First-principles data

hexagonal Er(ClO4)3 (#176) by r2SCAN => mean Bader charge (Er) 2.41 e, mean Bader charge (Cl) 3.47 e, mean Bader charge (O) -1.07 e